{"compound": "electron-impact cracking of SiH(OH) gas to SiH⁺ + OH + 2e⁻", "method": "PBE0-D3(BJ)//ωB97X-D3(BJ)", "remark": "not checked against measurements", "thermochemical threshold at 0 K [eV]": 13.03}
{"compound": "gas-phase reaction e + VOCl2 → VOCl + Cl⁺ + 2e", "method": "ωB97M-V//ωB97X-D3(BJ)", "remark": "not checked against measurements", "thermochemical threshold at 0 K [eV]": 16.88}